Computed values

r²SCAN-D4/SMD//B3LYP-D4 with 12 explicit outer waters run on the aqueous equilibrium [TaO(OH)3(H2O)2] + C6H9NO6 ⇌ [Ta(C6H6NO6)(OH)2(H2O)] + 3 H2O, ligand, in any protonation state: nitrilotriacetate (remark: not checked against measurements, and ωB97M-V/SMD's mean absolute error on binding constants is 2.5 log units; a structure keeps a stray imaginary mode) finished: log K_eq at 25 °C = 9.5
r²SCAN-D4/SMD//B3LYP-D4 with no outer waters run on the aqueous equilibrium [WO3(OH)]⁻ + C6H6O3 ⇌ [WO2(C6H5O3)(OH)2]⁻, ligand, in any protonation state: maltolate (remark: not checked against measurements, and ωB97M-V/SMD's mean absolute error on binding constants is 9.3 log units) finished: log K_eq at 25 °C = 4.1
PBE0-D3(BJ)/SMD//B3LYP-D4 with no outer waters run on ligand exchange [Zr(OH)4(H2O)2] + C5H2F6O2 → [Zr(C5HF6O2)(OH)3(H2O)] + 2 H2O in water, ligand, in any protonation state: hexafluoroacetylacetonate (remark: not checked against measurements, and ωB97M-V/SMD's mean absolute error on binding constants is 9.3 log units) finished: log K_eq at 25 °C = 11.0
ωB97M-V/C-PCM//B3LYP-D4 with no outer waters and a literature proton hydration energy run on Sn(SO4)(OH)2(H2O)3(aq) + H⁺ + HSO4⁻ = Sn(HSO4)(SO4)(OH)(H2O)3(aq) + H2O, ligand, in any protonation state: sulfate (remark: not checked against measurements, and ωB97M-V/SMD's mean absolute error on binding constants is 9.3 log units) finished: log K_eq at 25 °C = -4.6
LC-ωPBE-D3(BJ)/SMD//B3LYP-D4 with no outer waters run on formation of [Ta(HPO4)(H2PO4)(OH)3]⁻ and 2 H2O from [Ta(HPO4)(OH)4(H2O)]⁻ and H3PO4 in water, ligand, in any protonation state: phosphate (remark: not checked against measurements, and ωB97M-V/SMD's mean absolute error on binding constants is 9.3 log units) finished: log K_eq at 25 °C = 9.5
r²SCAN-D4/SMD//B3LYP-D4 with 12 explicit outer waters run on reaction of [Sn(C2H3O2)(OH)3(H2O)2] with C2H4O2 in water to give [Sn(C2H3O2)2(OH)2(H2O)2] and H2O, ligand, in any protonation state: acetate (remark: not checked against measurements, and ωB97M-V/SMD's mean absolute error on binding constants is 2.5 log units) finished: log K_eq at 25 °C = 0.0
PBE0-D3(BJ)/SMD//B3LYP-D4 with 12 explicit outer waters run on ligand-exchange equilibrium [AsO2(H3SiO4)(OH)]⁻ + H4SiO4 ⇌ [AsO2(H3SiO4)2]⁻ + H2O in water, ligand, in any protonation state: silicate (remark: not checked against measurements, and ωB97M-V/SMD's mean absolute error on binding constants is 2.5 log units) finished: log K_eq at 25 °C = -4.1
LC-ωPBE-D3(BJ)/SMD//B3LYP-D4 with no outer waters run on reaction of [Ge(OH)4] with C4H6O5 in water to give [Ge(C4H5O5)(OH)3] and H2O, ligand, in any protonation state: L-malate (remark: not checked against measurements, and ωB97M-V/SMD's mean absolute error on binding constants is 9.3 log units) finished: log K_eq at 25 °C = -3.0